Calculations on Sc3TiC2 (space group P63/mmc) (at 6 GPa) with vdW-DF2 (remark: doubtful) yield a volume of 16.0 Å³/atom.